PBE0 gives orthorhombic InSbS₃ (space group #36) (uniaxial strain ε = -2.4% along [010]) a calculated band gap of 1.65 eV.
GLLB-SC predicts that tetragonal BaAgSeF (space group #129) (uniaxial strain ε = +3% along [100]) has a calculated band gap of 2.52 eV.
HISS+SOC predicts that rock-salt HfN (uniaxial strain ε = -1.2% along [111]) has a calculated band gap of 0.00 eV. Experimentally, unstrained HfN (Fm-3m) has a band gap of 0 eV (a metal, no gap).
revPBE0 predicts that NbRuSb half-Heusler has a calculated band gap of 1.64 eV.
r2SCAN+D3(BJ)-ATM predicts that Si2N2O (space group Cmc21) (+1.6% biaxial strain in the (100) plane, other dimensions held) has a calculated band gap of 5.42 eV.
WC gives rhombohedral NaInS₂ (space group #160) (at the lattice parameters of NaScS₂) a calculated band gap of 1.79 eV. Experiment gives unstrained NaInS2 (R-3m) a band gap of 2.3 eV.
HSE gives rhombohedral CsClF₂ (space group #166) a calculated band gap of 5.52 eV.
DD-RSH-CAM+SOC predicts that Mg4SeTe3 (space group I-42m) (+1.6% biaxial strain in the (001) plane) has a calculated band gap of 3.35 eV.